Calculated properties

Formula & Case & Functional & Net spin moment of the cell [μB] & Largest spin moment on one atom [μB] \\
\hline
ilmenite MgTiO3 & substitutional manganese impurity at the titanium site (MnTi), 1 in 14 & DFT-PBEsol & 3 & 2.474 \\